First-principles data

When the reaction Hf(MeCp)2Me2 → C14H19Hf* + H* (by C-H scission; Hf(MeCp)2Me2 = dimethylbis(methylcyclopentadienyl)hafnium) at a full inhibitor layer of aniline (bound by aniline → C6H6N* + ½ H2; 2.7 per nm²) on clean W(110) surface (10 Pa gas pressure, 1.48 nm² cell) is calculated with transition-state theory on optB88-vdW//r²SCAN+rVV10 (remark: not checked against measurements; assumes that the H is carried off; with estimated vibrations), the base-10 logarithm of the per-site net rate in s⁻¹ at 150 °C, assuming no competing reactions is -5.7, the base-10 logarithm of the per-site net rate in s⁻¹ at 250 °C, assuming no competing reactions is -5.2 and the base-10 logarithm of the per-site net rate in s⁻¹ at 350 °C, assuming no competing reactions is -4.9.
We ran transition-state theory on ωB97M-V//r²SCAN+rVV10 on the reaction F* + MoOCl4 → Cl* + MoOFCl3 on amorphous SiO2 with 4.1 F per nm² (1.45 nm² cell, gas at 10 Pa) (remark: r2SCAN+rVV10 missed its lab check on sticking probabilities; a higher saddle may lie on the way; one patch of a glass that a learned potential made; the slab has a lower form) and found that its base-10 logarithm of the per-site net rate in s⁻¹ at 150 °C, assuming no competing reactions is -8.5, its base-10 logarithm of the per-site net rate in s⁻¹ at 250 °C, assuming no competing reactions is -7.1, its base-10 logarithm of the per-site net rate in s⁻¹ at 350 °C, assuming no competing reactions is -6.1 and its base-10 logarithm of the per-site net rate in s⁻¹ at 450 °C, assuming no competing reactions is -5.4.
When the reaction [C2H4S2]H* + Hf(NMe2)4 → [C2H4S2]Hf(NMe2)3* + HNMe2 (Hf(NMe2)4 = tetrakis(dimethylamido)hafnium) at a full inhibitor layer of 1,2-ethanedithiol (bound by ethanedithiol + OH* → C2H5S2* + H2O; 3.3 per nm²) on amorphous HfO2 with 6.7×10¹⁴ OH/cm² (10 Pa gas pressure, 1.19 nm² cell) is calculated with transition-state theory on optB88-vdW//r²SCAN+rVV10 (remark: not checked against measurements; one patch of a glass that a learned potential made; with estimated vibrations), the base-10 logarithm of the per-site net rate in s⁻¹ at 150 °C, assuming no competing reactions is 4.0, the base-10 logarithm of the per-site net rate in s⁻¹ at 250 °C, assuming no competing reactions is 3.0 and the base-10 logarithm of the per-site net rate in s⁻¹ at 350 °C, assuming no competing reactions is 2.0.
When the reaction MoCl5 → MoCl4* + Cl* at a full inhibitor layer of p-toluidine (bound by toluidine → C7H8N* + ½ H2; 5.6 per nm²) on TiN (100), bare (10 Pa gas pressure, 1.78 nm² cell) is calculated with transition-state theory on optB88-vdW//r²SCAN+rVV10 (remark: not checked against measurements; from a constrained structure, not a true saddle; the adsorbed precursor is ionized, so this holds only at about one per cell; the final products' energy is unknown; the top may be a constrained point on the way into the layer; with estimated vibrations), the base-10 logarithm of the per-site net rate in s⁻¹ at 250 °C, assuming no competing reactions is -61.7, the base-10 logarithm of the per-site net rate in s⁻¹ at 400 °C, assuming no competing reactions is -48.4 and the base-10 logarithm of the per-site net rate in s⁻¹ at 550 °C, assuming no competing reactions is -40.0.
When the reaction Ru(tmm)(CO)3 → Ru(tmm)(CO)2* + CO* (Ru(tmm)(CO)3 = tricarbonyl(trimethylenemethane)ruthenium) at a full inhibitor layer of 1,3-diisopropylimidazol-2-ylidene (bound by IiPr → C9H15N2* + ½ H2; 1.9 per nm²), less one molecule per cell, on clean Ru(0001) surface (10 Pa gas pressure, 1.57 nm² cell) is calculated with transition-state theory on r²SCAN+rVV10 (remark: not checked against measurements; a higher saddle may lie on the way; the product can fall back, so it assumes a further step that takes 1 s; with estimated vibrations), the base-10 logarithm of the per-site net rate in s⁻¹ at 150 °C, assuming no competing reactions is 2.6, the base-10 logarithm of the per-site net rate in s⁻¹ at 250 °C, assuming no competing reactions is 2.1 and the base-10 logarithm of the per-site net rate in s⁻¹ at 350 °C, assuming no competing reactions is 1.8.
We ran transition-state theory on r²SCAN+rVV10 on the reaction Mo(PhEt)2 → Mo(PhEt)* + PhEt (Mo(PhEt)2 = bis(ethylbenzene)molybdenum) on amorphous Si2N2O surface terminated with 1.7 NH2, 3.4 OH and 3.4 NH groups per nm² (10 Pa gas pressure, 1.18 nm² cell) (remark: this method missed its lab check on sticking probabilities; a lower path may exist; a spin crossing wasn't calculated; a structure isn't fully relaxed; crowded by its periodic images; its edge-sharing tetrahedra may be unusually reactive; its electronic state is in doubt; one patch of a glass that a learned potential made; the adsorbed product is no minimum; the products lie above the transition state; the saddle may be that of another motion; the slab has a lower form; with estimated vibrations) and found that its base-10 logarithm of the per-site net rate in s⁻¹ at 150 °C, assuming no competing reactions is -26.1, its base-10 logarithm of the per-site net rate in s⁻¹ at 250 °C, assuming no competing reactions is -21.5, its base-10 logarithm of the per-site net rate in s⁻¹ at 350 °C, assuming no competing reactions is -18.4 and its base-10 logarithm of the per-site net rate in s⁻¹ at 450 °C, assuming no competing reactions is -16.1.
When the reaction [C2H3O2]* + HfCp(OMe)3 → OMe* + [C2H3O2]Hf(C5H5)(OMe)2* (HfCp(OMe)3 = (cyclopentadienyl)trimethoxohafnium) at a full inhibitor layer of acetic acid (bound by AcOH → C2H3O2* + ½ H2; 6.7 per nm²), less one molecule per cell, on clean Cu(111) surface (10 Pa gas pressure, 1.48 nm² cell) is calculated with transition-state theory on optB88-vdW//r²SCAN+rVV10 (remark: not checked against measurements; the product can fall back, so it assumes a further step that takes 1 s; with estimated vibrations), the base-10 logarithm of the per-site net rate in s⁻¹ at 150 °C, assuming no competing reactions is -8.6, the base-10 logarithm of the per-site net rate in s⁻¹ at 250 °C, assuming no competing reactions is -9.6 and the base-10 logarithm of the per-site net rate in s⁻¹ at 350 °C, assuming no competing reactions is -10.7.
When the reaction O-H* + MoCl5 → O-MoCl4* + HCl at a full inhibitor layer of acetic acid (bound by AcOH + OH* → C2H3O2* + H2O; 4.1 per nm²), less one molecule per cell, on amorphous MoO3 with an OH density of 4.1 nm⁻², as a model of native Mo oxide (10 Pa gas pressure, 1.46 nm² cell) is calculated with transition-state theory on rev-vdW-DF2//r²SCAN+rVV10 (remark: not checked against measurements; a structure isn't fully relaxed; from a constrained structure, not a true saddle; one patch of a glass that a learned potential made; the products lie above the transition state; the reference layer relaxed to a lower form; with estimated vibrations), the base-10 logarithm of the per-site net rate in s⁻¹ at 250 °C, assuming no competing reactions is 2.4, the base-10 logarithm of the per-site net rate in s⁻¹ at 400 °C, assuming no competing reactions is 2.0 and the base-10 logarithm of the per-site net rate in s⁻¹ at 550 °C, assuming no competing reactions is 1.6.
We ran transition-state theory on r²SCAN+rVV10 on the reaction MoO2(acac)2 → MoO2(acac)* + acac* (opening one of the surface's Si-Si bonds; MoO2(acac)2 = bis(acetylacetonato)dioxomolybdenum) on Si(100)-(2×1), with one H on each dimer atom (2.36 nm² cell, gas at 10 Pa) (remark: this method missed its lab check on sticking probabilities; a higher saddle may lie on the way; an unconfirmed saddle; other bonds change too; the product can fall back, so it assumes a further step that takes 1 s; with estimated vibrations) and found that its base-10 logarithm of the per-site net rate in s⁻¹ at 150 °C, assuming no competing reactions is -14.7, its base-10 logarithm of the per-site net rate in s⁻¹ at 250 °C, assuming no competing reactions is -13.1, its base-10 logarithm of the per-site net rate in s⁻¹ at 350 °C, assuming no competing reactions is -13.4 and its base-10 logarithm of the per-site net rate in s⁻¹ at 450 °C, assuming no competing reactions is -13.6.
We ran transition-state theory on rev-vdW-DF2//r²SCAN+rVV10 on the reaction Ru(C6H6)(chd) → Ru(C6H6)* + chd (Ru(C6H6)(chd) = (benzene)(1,3-cyclohexadiene)ruthenium) on hydroxylated monoclinic ZrO2(-111), with 4.5 bridging OH per nm² (1.33 nm² cell, gas at 10 Pa) (remark: this method missed its lab check on sticking probabilities; a lower path may exist) and found that its base-10 logarithm of the per-site net rate in s⁻¹ at 150 °C, assuming no competing reactions is -18.8, its base-10 logarithm of the per-site net rate in s⁻¹ at 250 °C, assuming no competing reactions is -15.5, its base-10 logarithm of the per-site net rate in s⁻¹ at 350 °C, assuming no competing reactions is -13.2 and its base-10 logarithm of the per-site net rate in s⁻¹ at 450 °C, assuming no competing reactions is -11.5.
We ran transition-state theory on r²SCAN+rVV10 on the reaction HfCp(OMe)3 → C8H13HfO3* + H* (by C-H scission, on the surface's metal atoms; HfCp(OMe)3 = (cyclopentadienyl)trimethoxohafnium) on distorted bare cubic TaN(100) surface (10 Pa gas pressure, 1.54 nm² cell) (remark: this method missed its lab check on sticking probabilities; a structure isn't fully relaxed; assumes that the H is carried off; its electronic state is in doubt; the ideal slab's distortion is peculiar to this cell; with estimated vibrations) and found that its base-10 logarithm of the per-site net rate in s⁻¹ at 150 °C, assuming no competing reactions is -1.2, its base-10 logarithm of the per-site net rate in s⁻¹ at 250 °C, assuming no competing reactions is 1.5, its base-10 logarithm of the per-site net rate in s⁻¹ at 350 °C, assuming no competing reactions is 3.2 and its base-10 logarithm of the per-site net rate in s⁻¹ at 450 °C, assuming no competing reactions is 3.9.
We ran transition-state theory on rev-vdW-DF2//r²SCAN+rVV10 on the reaction Mo(PhEt)* + H2 → Mo(H2)* + PhEt on amorphous WO3 with 4.1 OH per nm² (a model of tungsten's native oxide), carrying the product of Mo(PhEt)2 → Mo(PhEt)* + PhEt (1.46 nm² cell, gas at 10 Pa) (remark: not checked against measurements; a lower path may exist; from a constrained structure, not a true saddle; one patch of a glass that a learned potential made; the precursor's own reaction is doubtful; with estimated vibrations) and found that its base-10 logarithm of the per-site net rate in s⁻¹ at 150 °C, assuming no competing reactions is -9.2, its base-10 logarithm of the per-site net rate in s⁻¹ at 250 °C, assuming no competing reactions is -6.7, its base-10 logarithm of the per-site net rate in s⁻¹ at 350 °C, assuming no competing reactions is -5.0 and its base-10 logarithm of the per-site net rate in s⁻¹ at 450 °C, assuming no competing reactions is -3.7.
When the reaction O-H* + WF6 → O-WF5* + HF at a full inhibitor layer of (dimethylamino)trimethylsilane (bound by SiMe3(NMe2) + H* → SiC3H9* + C2H7N; 2.7 per nm²) on amorphous Al2O3 with 7.2 OH per nm² (1.11 nm² cell, gas at 10 Pa) is calculated with transition-state theory on rev-vdW-DF2//r²SCAN+rVV10 (remark: not checked against measurements; one patch of a glass that a learned potential made; the slab has a lower form; with estimated vibrations), the base-10 logarithm of the per-site net rate in s⁻¹ at 250 °C, assuming no competing reactions is -13.6, the base-10 logarithm of the per-site net rate in s⁻¹ at 400 °C, assuming no competing reactions is -10.7 and the base-10 logarithm of the per-site net rate in s⁻¹ at 550 °C, assuming no competing reactions is -8.9.
When the reaction Ru(tmm)(CO)3 → Ru(tmm)(CO)2* + CO* (Ru(tmm)(CO)3 = tricarbonyl(trimethylenemethane)ruthenium) on Co(0001) surface with a full monolayer of hydrogen adsorbed at fcc sites (10 Pa gas pressure, 0.84 nm² cell) is calculated with transition-state theory on rev-vdW-DF2//r²SCAN+rVV10 (remark: this method missed its lab check on sticking probabilities; a by-product's leaving isn't counted; a lower path may exist; another reaction may be faster; the product can fall back, so it assumes a further step that takes 1 s), the base-10 logarithm of the per-site net rate in s⁻¹ at 150 °C, assuming no competing reactions is -23.3, the base-10 logarithm of the per-site net rate in s⁻¹ at 250 °C, assuming no competing reactions is -19.2, the base-10 logarithm of the per-site net rate in s⁻¹ at 350 °C, assuming no competing reactions is -17.0 and the base-10 logarithm of the per-site net rate in s⁻¹ at 450 °C, assuming no competing reactions is -16.0.
When the reaction PH2(tBu) → PH(tBu)* + H* (PH2(tBu) = (tert-butyl)phosphine) on Si0.5Ge0.5(100)-(2×1), with one Cl on each dimer atom (1.22 nm² cell, gas at 10 Pa) is calculated with transition-state theory on HSE06-D3(BJ)//r²SCAN+rVV10 (remark: r2SCAN+rVV10 missed its lab check on sticking probabilities; a lower, reacted state exists; one random arrangement of the alloy; the product can fall back, so it assumes a further step that takes 1 s; with estimated vibrations), the base-10 logarithm of the per-site net rate in s⁻¹ at 150 °C, assuming no competing reactions is -15.5, the base-10 logarithm of the per-site net rate in s⁻¹ at 250 °C, assuming no competing reactions is -15.0, the base-10 logarithm of the per-site net rate in s⁻¹ at 350 °C, assuming no competing reactions is -14.7 and the base-10 logarithm of the per-site net rate in s⁻¹ at 450 °C, assuming no competing reactions is -14.5.
We ran transition-state theory on r²SCAN+rVV10 on the reaction Ru(tmm)(CO)3 → C7H5O3Ru* + H* (by C-H scission, and then H2O leaves to the gas; Ru(tmm)(CO)3 = tricarbonyl(trimethylenemethane)ruthenium) at a full inhibitor layer of 3-hexyne (bound by hexyne + H* → C6H11*; 2.8 per nm²), less one molecule per cell, on wurtzite CoO(0001) with 5.7 bridging OH per nm² (a model of native cobalt oxide) (10 Pa gas pressure, 1.40 nm² cell) (remark: not checked against measurements; from a constrained structure, not a true saddle; the highest top is that of the by-product's leaving; the true top may be higher; with estimated vibrations) and found that its base-10 logarithm of the per-site net rate in s⁻¹ at 150 °C, assuming no competing reactions is -15.8, its base-10 logarithm of the per-site net rate in s⁻¹ at 250 °C, assuming no competing reactions is -12.9 and its base-10 logarithm of the per-site net rate in s⁻¹ at 350 °C, assuming no competing reactions is -11.0.